First-principles data

revTPSS predicts that Ta5W3 (R32) (remark: doubtful: it includes the strain energy of another functional's geometry) has a mixing enthalpy (reference states: W and Ta, both in space group Pm-3n) of 25.24 meV per atom.